Simulation summary

Formula; Space group; Case; Functional; Remark; Result
TaS2Br2; P-1; -; r2SCAN+rVV10; -; "exfoliation energy 14.4 meV/Å²; exfoliation energy 54 meV/atom; layer ionisation energy 5.64 eV"
L12 Ni3Cu; -; Ni vacancy migration, path: the easiest; r2SCAN on a learned potential's paths; -; migration barrier 1.17 eV
langasite-type La3Zn3Ge2SbO14; -; (10-10) surface, outermost layer O, subsurface La, from the bulk band edges; HSE06; -; electron affinity 2.19 eV
wurtzite aluminum nitride; -; Be substitutional on Al adjacent to a Zr substitutional on Al (Be(Al)–Zr(Al)); PBE0; -; "binding energy (positive if they attract) (Be_Al(0) + Zr_Al(+1) → Be_Al–Zr_Al(+1)) 0.20 eV; binding energy (positive if they attract) (Be_Al(-1) + Zr_Al(+1) → Be_Al–Zr_Al(0)) 0.76 eV; binding energy (positive if they attract) (Be_Al(-1) + Zr_Al(0) → Be_Al–Zr_Al(-1)) 0.34 eV"
monoclinic zirconia; -; C substitutional on O adjacent to a Ca substitutional on Zr (C(O)–Ca(Zr)); r2SCAN; the host may rearrange around C_O–Ca_Zr(+2); transition level above valence band (+4/+2) 1.92 eV
Ba2Nb5O9; P4/mmm; (100) surface, outermost layer Ba2NbO4, subsurface Nb4O5 and, on the other side, outermost layer Nb4O5, subsurface Ba2NbO4; r2SCAN; -; "mean surface energy 1.33 J/m²; mean tensile surface stress averaged over directions 2.4 N/m"
CuAl0.5Ga0.5Se2; I-42d; random substitutional alloy; r2SCAN; -; formation energy -0.66 eV per atom
Ta0.5W0.5Se2; P6_3/mmc; random substitutional alloy; r2SCAN+rVV10; -; volume 21.4 Å³ per atom
YPdSi; Pmmn; (001) surface, outermost layer Pd, subsurface Si and Y; r2SCAN; -; work function 4.19 eV
Pt2SnS6; C2/m; N substitutional on S (N(S)), site 4i at 0.33 0 0.9; r2SCAN+rVV10 with HSE06 band edges; -; emission width at 300 K (hole capture at charge -1) 0.33 eV
Hf2(CN2)N2; P-3m1; hole trapped by its own lattice distortion; r2SCAN; no self-trapped carrier was found; trapping energy 0.00 eV
K2CoCl4; P21/c; (001) surface, ending in K over Cl; r2SCAN+U+rVV10; -; "empty surface states below conduction bottom 0.15 eV; tensile surface stress averaged over directions 0.0 N/m"
ZrP2S8; P-4n2; (101) surface, outermost layer half a plane of S, subsurface S, from the bulk band edges; HSE06; -; ionization energy 6.48 eV
MnPt3O8; R-3m; -; r2SCAN+rVV10; -; "exfoliation energy 25.6 meV/Å²; exfoliation energy 69 meV/atom; exfoliation energy from a better stacking 26.6 meV/Å²"
rooseveltite (bismuth arsenate); -; hole trapped by its own lattice distortion; r2SCAN; -; "trapping energy 0.53 eV; level above valence band 1.83 eV; distortion energy 1.30 eV"
K2Cu(CO3)2; Fdd2; (100) surface, outermost layer O, subsurface KCO, O and Cu; r2SCAN; -; surface energy 0.37 J/m²